compound	system	method	remark	C 1s core-electron binding energy (CEBE) from the adsorbate-free substrate's vacuum level on a scale anchored to one measured line [eV]
amorphous SiO2 with 4.1 Si-CH3 per nm²	C atom (in C2H5; bonded to 3 H and C) of reacted AlEt3 (split into C4H10Al (on O) and C2H5 (on Si)), coverage 0.69 per nm²	HSE06 ΔSCF on r2SCAN+rVV10 geometries	its lab check passed, but had no case like this; one small patch, and a learned potential made the glass; other products may be lower	290.06